Calculated properties

| Compound | Symmetry | Case | Functional | Result |
|---|---|---|---|---|
| In2Te | C2/m | - | WC | DOS near E_F (about ±0.4 eV) 0.423 states/eV per atom |
| Hf4ZrTiN2 | Cmmm | 1 + 1 superlattice | PBEsol+DMFT | max. long-lived d moment (PM state) 0.169 μ_B; largest instantaneous d-shell magnetic moment 1.592 μ_B; ratio of the quasiparticle effective mass to the band mass 1.083 |
| Al2Ca2GePd2Si | Pm | (1,1) superlattice | r2SCAN meta-GGA | DOS near E_F (about ±0.4 eV) 0.422 states/eV per atom |
| h-Al2Ti | - | - | WC | DOS near E_F (about ±0.4 eV) 0.481 states/eV per atom |